DFT results

| formula | space group | system | functional | remark | result |
|---|---|---|---|---|---|
| Mg₆PtGa₂ | P6̄2m, #189 | (101̄0) face, d_slab = 20.1 Å | HSE06 hybrid DFT | doubtful: it includes the strain energy of another functional's geometry | γ_surf 0.87 J/m^2 |
| Al3GaAs3Sb | Cm | - | HSE06 hybrid DFT | - | cell volume per atom 24.4 Å³/atom |
| V₃WAl₂C₂ | P3m1, #156 | - | optB86b-vdW | - | electronic density of states near the Fermi level (within about 0.4 eV) 0.578 states/eV per atom |
| Ti2TaFe | P4/mmm | (110) surface, 8.4 Å film | r2SCAN meta-GGA | - | average nearest-neighbor distance ⟨dNN⟩ 2.519 Å; film thickness t from the outermost nuclear positions 6.299 Å; shortest interatomic distance 2.387 Å |
| Fe₇GaAl₄ | P3̄m1, #164 | (101̄0) face, d_slab = 7.0 Å | DFT (PBEsol) | doubtful: the cells may differ in a second way, such as a distortion that only some of them made, so their differences needn't come from the stated change | total magnetic moment per atom 1.21 μ_B/atom |
| HfSb2 | Pnnm | (010) surface, 11.2 Å film | HSE06 hybrid DFT | - | computed VBM–CBM gap 0.00 eV |
| In₅Al₂Sb₇ | Imm2, #44 | Sn on the Sb site (Sn_Sb) (site 3 of 4), substitution level 1/14 | HSE06 hybrid DFT | doubtful: it includes the strain energy of another functional's geometry | ΔE_sub 1.14 eV |
| V3Ru2Fe2 | R-3m | - | r2SCAN meta-GGA | doubtful | electronic density of states near the Fermi level (within about 0.2 eV) 0.954 states/eV per atom; spin polarisation near the Fermi level -6.00 %; highest spin moment of any atom 2.679 μ_B |